Calculated properties

DFT-r2SCAN gives the (001) Ag$_2$CsIn surface in Pmmn a DFT-r2SCAN adsorption energy of atomic hydrogen of -0.001 eV, a CO adsorption energy (r2SCAN) of -0.29 eV and a r²SCAN adsorption energy difference ΔE_H − ΔE_CO of 0.29 eV.
DFT-r2SCAN gives SrRhTeO6 in P312 a min ω$_{opt}$(Γ) of 126 cm^-1.
r2SCAN+rVV10 gives Ca$_2$Pt$_2$Zn in Immm an equilibrium crystal shape (ECS) elongation of 1.09, an ECS flatness of 1.15, a relative area of the most exposed facet family in the Wulff construction of 42 %, a weighted surface energy of the Wulff shape of 1.183 J m⁻², a formation energy of a 5 nm nanoparticle of -0.723 eV atom⁻¹ and a Wulff crystal sphericity of 0.95.
DFT-r2SCAN predicts that Co$_2$Si$_3$Tm$_3$ in Cmcm has a modulus of rigidity of 80 GPa and a Young's modulus E of 195 GPa.
r2SCAN+U gives Li4Mn3Ti5O16 in Pm a formation energy per atom of -2.8 eV atom⁻¹.
r2SCAN+rVV10 gives CuZr in P2$_1$/m a modulus of rigidity of 38 GPa and a Young's modulus E of 103 GPa. Experiment gives CuZr (amorphous) a shear modulus of 31.3 GPa and a Young's modulus of 83.5 GPa.
DFT-r2SCAN predicts that the (100) surface of HfTe2 in Fd-3m has a r²SCAN adsorption energy E$_{ads}$ of molecularly adsorbed H$_2$ of -0.20 eV.
r2SCAN+rVV10 gives mitrofanovite Pt$_3$Te$_4$ in R$\bar{3}$m a formation energy per atom of -0.4 eV atom⁻¹.